First-principles data

compound  system  functional  remark  IR intensity gain per cell, expressed as a single line of equal peak height [km/mol]
pristine Mo(110) slab  gain peak (mostly the N-C stretch of CH3 bonded to N) in the infrared difference spectrum (after less before, reacting groups only, field normal to the surface, 20 cm-1 line width) of the step NMe2* → MeN=CH2* + H* (earlier: NMe2 is adsorbed alone), lateral cell size 1.1 nm²  r²SCAN+rVV10  not checked against measurements; the product may have lower forms  6.7
β-Si3N4(10-10) with 4.5 NH2/nm² and 4.5 NH/nm²  gain peak (mostly the rock of CH3 bonded to N) in the infrared difference spectrum (after less before, reacting groups only, field normal to the surface, 20 cm-1 line width) of the step N-H* + Hf(NMe2)4 → N-Hf(NMe2)3* + HNMe2, lateral cell size 1.3 nm²  r²SCAN+rVV10  not checked against measurements; the product may have lower forms  22
α-cristobalite SiO2(101) slab bearing 4.9 single silanols (≡Si-OH) per square nanometer of surface  gain peak (mostly the C-H stretch of CH bonded to two C and O) in the infrared difference spectrum (after less before, reacting groups only, field normal to the surface, 20 cm-1 line width) of the step O-HfCl3* + iPrOH → O-HfCl2(OiPr)* + HCl (earlier: HfCl4 binds at O-H and loses Cl as HCl), lateral cell size 1.6 nm²  r²SCAN+rVV10  not checked against measurements; the product may have lower forms  15
hydroxylated m-HfO2(-111) with 2.3 terminal and 2.3 bridging OH groups per nm²  gain peak (mostly the bend of CH bonded to two C and Hf; the highest in wavenumber of 4 such) in the infrared difference spectrum (after less before, reacting groups only, field normal to the surface, 20 cm-1 line width) of the step O-H* + HfCp2Cl2 → O-Hf(C5H5)2Cl* + HCl, lateral cell size 1.3 nm²  r²SCAN+rVV10  not checked against measurements; other bonds also changed, which the equation doesn't show; the product may have lower forms  2.1
Si(100)-(2×1):H with one H bonded to each Si of every dimer  gain peak (mostly the symmetric C-H stretch of CH3 bonded to C) in the infrared difference spectrum (after less before, reacting groups only, field normal to the surface, 20 cm-1 line width) of the step Si-H* + Ru(EtCp)(dmpd) → Si-Ru(EtCp)* + Hdmpd (dmpd = 2,4-dimethylpentadienyl), lateral cell size 1.2 nm²  r²SCAN+rVV10  not checked against measurements; the product may have lower forms  1.9
pristine Ru(0001) slab  gain peak (mostly the antisymmetric C-H stretch of CH3 bonded to In) in the infrared difference spectrum (after less before, reacting groups only, field normal to the surface, 20 cm-1 line width) of the step InMe3 → InMe2* + Me*, lateral cell size 1.0 nm²  r²SCAN+rVV10  not checked against measurements; the product may have lower forms  9.0
bare GaN(10-10) surface  gain peak (mostly the symmetric C-H stretch of CH3 bonded to N) in the infrared difference spectrum (after less before, reacting groups only, field normal to the surface, 20 cm-1 line width) of the step SiMe3(NMe2) → SiMe3* + NMe2*, lateral cell size 1.0 nm²  r²SCAN+rVV10  not checked against measurements; the product may have lower forms  19
pristine Ir(111) slab  gain peak (mostly the antisymmetric C-H stretch of CH3 bonded to Pt) in the infrared difference spectrum (after less before, reacting groups only, field normal to the surface, 20 cm-1 line width) of the step Pt(MeCp)Me3 → C9H15Pt* + H* (Pt(MeCp)Me3 dissociates at a C-H bond of the ring's methyl), lateral cell size 1.0 nm²  r²SCAN+rVV10  not checked against measurements; the product may have lower forms  26